| formula | symmetry | system | theory | remark | ħω_p of the lowest plasmon (most conductive polarisation or polarisation average) [eV] |
|---|---|---|---|---|---|
| MgCu$_{3}$Al$_{4}$Sn | I-4m2 | - | r2SCAN, for the best-conducting or the mean polarisation | above a zero of ε1 at 1.89 eV that is too damped to count | 15.44 |
| KBi2Te4 | P4/mmm | - | r2SCAN, for the best-conducting or the mean polarisation | - | 5.22 |
| YSeS | P4/nmm | wavelength: 633, thickness: 10 | PBE, for the best-conducting or the mean polarisation | - | 2.35 |
| RbBaBiBr$_{2}$ | P4/nmm | - | r2SCAN, for the best-conducting or the mean polarisation | - | 2.18 |
| C15 ThRu$_{2}$ | - | - | r2SCAN, for the best-conducting or the mean polarisation | above a zero of ε1 at 0.32 eV that is too damped to count | 11.01 |
| Mg$_{2}$RuGe | F-43m | - | r2SCAN, for the best-conducting or the mean polarisation | above a zero of ε1 at 1.32 eV that is too damped to count | 17.58 |
| ScTiRh$_{5}$P$_{2}$ | P4/mmm | wavelength: 350, thickness: 10 | r2SCAN, for the best-conducting or the mean polarisation | - | 18.58 |
| SrPtCd2 | Cmcm | - | r2SCAN, for the best-conducting or the mean polarisation | - | 8.28 |
| HfSiS | P4/nmm | - | r2SCAN, for the best-conducting or the mean polarisation | - | 20.94 |
| CaMgAg | P-62m | - | r2SCAN, for the best-conducting or the mean polarisation | above a zero of ε1 at 4.96 eV that is too damped to count | 9.12 |
| BaTaO3 | Pm-3m | wavelength: 633, thickness: 200 | PBEsol, for the best-conducting or the mean polarisation | - | 1.94 |
| ordered SrIn$_{2.5}$Al$_{0.5}$ | P4/mmm | - | r2SCAN, for the best-conducting or the mean polarisation | - | 11.63 |
| Mg$_{5}$Hg$_{3}$Sb | P6$_{3}$/mcm | - | r2SCAN, for the best-conducting or the mean polarisation | - | 11.59 |
| Na2LiRhSn4 | P4/mmm | - | r2SCAN+rVV10, for the best-conducting or the mean polarisation | above a zero of ε1 at 1.26 eV that is too damped to count | 13.77 |
| PdAuAl$_{4}$ | P4/mmm | - | r2SCAN, for the best-conducting or the mean polarisation | - | 2.54 |
| AuSb$_{8}$ | P-3m1 | - | r2SCAN, for the best-conducting or the mean polarisation | - | 15.70 |
| YAlC | Cmcm | - | r2SCAN, for the best-conducting or the mean polarisation | above a zero of ε1 at 1.61 eV that is too damped to count | 15.53 |
| Lu$_{2}$MgPd$_{3}$ | P4/mmm | wavelength: 633, thickness: 10 | PBEsol, for the best-conducting or the mean polarisation | - | 10.10 |
| LiCuS$_{4}$ | Pna2$_{1}$ | - | r2SCAN, for the best-conducting or the mean polarisation | - | 1.92 |
| ScHfTi$_{2}$N$_{4}$ | P4/mmm | - | r2SCAN, for the best-conducting or the mean polarisation | - | 2.46 |
| pyrite-type NiAs$_{2}$ | - | - | r2SCAN, for the best-conducting or the mean polarisation | - | 20.65 |
| IrInSn | F-43m | - | r2SCAN, for the best-conducting or the mean polarisation | above a zero of ε1 at 2.05 eV that is too damped to count | 14.23 |
| PtZnGa | F-43m | - | r2SCAN, for the best-conducting or the mean polarisation | - | 14.90 |
| SrCu$_{2}$Sn$_{2}$ | C2/m | - | r2SCAN, for the best-conducting or the mean polarisation | - | 12.57 |